Compound	Space group	System	Functional	Remark	Result
the reaction AlI3* → AlI2* + I* on Al/Ni-terminated NiAl(110) precovered with 3.2 PF3 per nm²	-	0.94 nm² cell	rev-vdW-DF2	the saddle has no imaginary mode on a rigid slab; the layer rearranges into a higher form than its reference, and a lower one may exist; an earlier saddle may be higher	Al-I distance in the transition state (breaking bond) 3.33 Å; net Bader charge on the adsorbate in the transition state 0.10 e; zero-point correction to the forward barrier 0.00 eV
RhSi	Pnma	Rh-site Sn (Sn(Rh)), element-rich limits at μi = μi(pure element) or where a vacancy formation energy reaches zero, other compounds neglected	RPBE on r2SCAN geometries	not checked against measurements	solution energy (Rh-rich, Sn from bulk Sn) 3.28 eV; solution energy (Si-rich, Sn from bulk Sn) 1.70 eV
Se vacancy with added NH near the interface of amorphous HfO2 on monolayer WSe2	-	d = 1.6 Å from interface 1 into ML WSe2	HSE06+D3(BJ)	one site in one model; the passivant doesn't stay bonded at the defect	net spin moment (charge state -2) 0.00 μB
gas-phase abstraction Ru(chd)(CO)3 + Br → Ru(cyclo[CH2CHCHCHCHCH])(CO)3 + HBr	-	chd: 1,3-cyclohexadiene	ωB97X-D3(BJ)	-	reaction entropy at 298 K and 1 bar 45.2 J/(mol K); zero-point contribution to the reaction enthalpy -21.2 kJ/mol
amorphous InZnO_x (In/Zn = 1/5)	-	O atom (neighbours Zn at 1.94 Å (which has 4 O), Zn at 1.95 Å (4 O), Zn at 2.09 Å (5 O), In at 2.15 Å (5 O)), pristine, quenched model 4, 1 eV broadening, energies calibrated against the measured ZnO peak	r2SCAN with a full core hole	such values missed their lab check; a learned potential made the glass	onset of the O K-edge absorption (where the cross-section reaches 0.25 Mb) 531.65 eV; centroid of the O K-edge absorption (over 528 to 548 eV) 538.62 eV; peak energy of the O K-edge absorption (1st of 2 peaks) 534.5 eV; peak energy of the O K-edge absorption (2nd of 2 peaks) 538.4 eV
ferroelectric orthorhombic HfO2	-	H–Al complex (H(i)–Al(Hf)), charge +1, spin 1/2, about C1 symmetry, nucleus: O with 1 H at 0.98 Å, 1 Al at 1.94 Å and 2 Hf at 2.37 to 2.57 Å, 2.73 Å from the atom with the most spin	DD-PBE0 on HSE06 geometries	a lower, rearranged state exists; the electron may be partly the host's own	isotropic ¹⁷O hyperfine coupling a -6.54 MHz; axial ¹⁷O hyperfine coupling b (A∥ = a + 2b) -4.05 MHz; quadrupole coupling eQVzz/h of ¹⁷O -4.82 MHz; net spin on the atom (in its Voronoi cell) 0.020 electrons
ordered AlSb0.125As0.875	F-43m	Al-site vanadium, ordered alloy, 16e site, 3 As + 1 Sb neighbours at a mean 2.49 Å, pure elements as reservoirs	HSE06	a hybrid suits this metal reservoir poorly; not checked against measurements	formation energy with Fermi level in mid gap 0.64 eV; most stable charge with Fermi level in mid gap 0.00 e; formation energy with Fermi level at valence band top (charge 0) 0.64 eV; formation energy with Fermi level at valence band top (charge -1) 2.12 eV
(101)-oriented alpha-cristobalite SiO2 with 4.9 Q3 Si-OH surface sites per nm²	-	band of the bend of CH bonded to two C and Hf (mixed with the C-C stretch of CH bonded to two C and Hf; the 3rd highest in wavenumber of 6 such; 4 modes per cell) at the reacting site before the step O-Hf(C5H5)2Cl* + H2O → O-Hf(C5H5)2(OH)* + HCl (earlier: HfCp2Cl2 binds at O-H and loses Cl as HCl), cell area 1.6 nm²	r2SCAN+rVV10	such values missed their lab check in r2SCAN+rVV10	harmonic wavenumber (intensity-weighted mean) 1085 cm-1
an extra Ir atom in amorphous La2O3	-	mean over cells' lowest sites	PBEsol on r2SCAN geometries	not checked against measurements; a learned potential made the glass; charge or spin leaves the guest in some cells; an electronic state is unsure	transition level above valence band (+1/-1) 2.19 eV
reaction TiCl4* → TiCl3* + Cl* on Al-terminated γ-TiAl(110) precovered with 6.6 C2H5 per nm²	-	surface cell area 1.37 nm²	rev-vdW-DF2	this method missed its lab check on clean surfaces' barriers; the saddle has no imaginary mode on a rigid slab; the surface itself rearranges; the layer rearranges into a higher form than its reference, and a lower one may exist; may include a further rebuilding of the surface; it binds differently on the clean surface	energy of the transition state less that on the clean surface, both relative to the gas 3.07 eV
H2O2* → OOH* + H* on Mo(110) already carrying 4.5 × 10¹⁴ N(CH3)2/cm²	-	surface cell area 1.12 nm²	r2SCAN+rVV10//rev-vdW-DF2	the same calculation in rev-vdW-DF2 missed its lab check on clean surfaces' barriers; the path may rise further; only an estimate, as no saddle converged; further bonds break past the saddle	activation barrier from the adsorbed reactant 0.15 eV; reverse activation barrier from the separately adsorbed products 0.51 eV; energy of the transition state relative to the gas-phase reactant -0.28 eV
Cu diffusion along the coincidence interface of Ru(0001) with bcc Ta(110)	-	6:5 surface cells in registry, relative rotation 19.5°, tantalum strained by 0.2% and -1.8%	RPBE	the same calculation in r2SCAN missed its lab check; an idealized interface; metastable, as the host can rebuild around the defect	energy of the pair of substitutional Cu and a vacancy on Ru sites above the most stable state of Cu there 1.69 eV; energy of the Cu interstitial or interstitialcy above the most stable state of Cu there 2.57 eV